First-principles data

## bare α-Al2O3(0001), surface Al atom (bonded to 3 O, and to N of the adsorbate; 0.4 Å above the adsorbate-free surface's top heavy atom) beside intact adsorbed benzotriazole, coverage 0.73 per nm²
r2SCAN+rVV10 results
d_min(Al–O): 1.71 Å
d_max(Al–O): 1.73 Å
Al(surface)-N(adsorbate) bond distance: 1.97 Å